orthorhombic NiPt2Pd3Fe2 (space group Amm2, #38) (-4.5% uniaxial strain along [010], other dimensions held) was studied in GGA-PBEsol, where its near-Fermi-level density of states (DOS, window half-width ≈ 0.2 eV) equals 1.029 states/eV per atom, its spin polarization near EF equals -30.92 %, its largest on-site spin moment equals 2.831 μB and its axial stress under uniaxial loading (tensile positive) equals -21.68 GPa.